Computed values

Within hybrid DFT (HSE06), YScO3 in P63cm is found to have a magnetization M of 0.00 μB per atom. In3N2 in P3m1 was studied in r2SCAN+rVV10, where its magnetization M equals 0.00 μB per atom.